DFT results

We ran DFT-HSE06 on BaCa2Zn11 in Immm and found that its theoretical energy band gap is 0.00 eV.